BaCaPt (space group P4/nmm), (100) surface, 4.7 Å film
functional: r2SCAN+rVV10
remark: doubtful
density of states within about 0.2 eV of the Fermi level: 0.723 states/eV per atom

Pd3Ca2Sb (space group P63/mmc, No. 194), (10-10) surface, 4.8 Å thick layer
functional: DFT (PBEsol)
density of states within about 0.2 eV of the Fermi level: 0.633 states/eV per atom

Al2Fe2La2C (space group C2/m, No. 12), (010) surface, 4.2 Å thick layer
functional: DFT (PBEsol)
density of states within about 0.2 eV of the Fermi level: 0.725 states/eV per atom

MnAuCuAl (space group F-43m)
functional: DFT-LDA
density of states within about 0.2 eV of the Fermi level: 0.320 states/eV per atom
mean Fermi velocity: 7.707 10⁵ m/s
spin polarisation near the Fermi level: -1.02 %
largest spin moment on one atom: 3.431 μB

ZnRuHf2 (space group P4/mmm, No. 123)
functional: DFT (PBEsol)
density of states within about 0.2 eV of the Fermi level: 0.408 states/eV per atom
shear modulus (Hill average): 70.99 GPa
Young's modulus (Hill average): 185.5 GPa
elastic constant C11: 265.3 GPa
elastic constant C12: 113.5 GPa
elastic constant C13: 123.4 GPa

MoTa2HfC4 (space group C2/m, No. 12), (010) surface, 4.7 Å thick layer
functional: r2SCAN+SOC
density of states within about 0.2 eV of the Fermi level: 0.538 states/eV per atom

Mo11V, slab model of the (001) surface, roughly 13 Å in thickness, corresponding to a {110} face of the cubic parent
functional: HSE06 hybrid DFT
density of states within about 0.2 eV of the Fermi level: 0.500 states/eV per atom

Co2TaTi (space group P4/mmm, No. 123), (110) surface, 4.0 Å thick layer
functional: DFT-LDA
density of states within about 0.2 eV of the Fermi level: 1.075 states/eV per atom

Nb2Ti (space group I4/mmm, No. 139), (110) surface, 11.5 Å thick layer
functional: HSE06 hybrid DFT
density of states within about 0.2 eV of the Fermi level: 1.141 states/eV per atom

NiSbO2 (space group C2221, No. 20), (010) surface, 8.4 Å thick layer
functional: r2SCAN meta-GGA
density of states within about 0.2 eV of the Fermi level: 0.205 states/eV per atom
spin polarisation near the Fermi level: -14.77 %
largest spin moment on one atom: 1.071 μB

Sn2CuAu2Ni (space group Immm, No. 71), (010) surface, 8.3 Å thick layer
functional: SCAN+rVV10
remark: doubtful
density of states within about 0.2 eV of the Fermi level: 0.437 states/eV per atom

CuIn4 (space group P4/nbm)
functional: SG4
density of states within about 0.2 eV of the Fermi level: 0.409 states/eV per atom